DFT results

monoclinic ScLi2AsS4 (C2/m, #12) was studied in r²SCAN, where its directionally averaged hole effective mass (harmonic mean) equals 0.701 m_0.
Within PET-OMat-S (machine-learned potential), CGe2Si7 (R3m) is found to have a G_VRH of 54.59 GPa, an E_VRH of 135.3 GPa, a C11 of 152.2 GPa, a C12 of 50.08 GPa, a C13 of 44.26 GPa and a C33 of 201.7 GPa.
zinc-blende GaN (F-43m) was studied in PBE0@PBE, where its calculated lowest direct bandgap equals 3.389 eV. Experimentally, GaN (F-43m) has a band gap of 3.3 eV (zincblende, 0 K, direct).
orthorhombic WTaO5 (Pmma, #51) was studied in LDA, where its electronic density of states near the Fermi level (within about 0.4 eV) equals 0.259 states/eV per atom.
HfVO4 (Cmmm) (+2.25% uniaxial strain along [001], other dimensions held) was studied in PET-OMat-S (machine-learned potential), where its E_strain equals 7.177 meV/atom and its tension-positive uniaxial stress equals 8.829 GPa.
Within GGA-PBEsol, corundum V2O3 (remark: not the ground state) is found to have a net spin moment of 0.0 μB/atom.
tetragonal InBP2 (P-4m2, #115) was studied in GGA-PBEsol, where its E_f equals 0.0 eV atom⁻¹.
cubic perovskite TiBaO3 (-3.6% uniaxial strain along [110]) was studied in AM05, where its average electron effective mass equals 0.54 m_0. Experimentally, unstrained TiBaO3 (P4mm) has an electron mass of 6.5 m_e.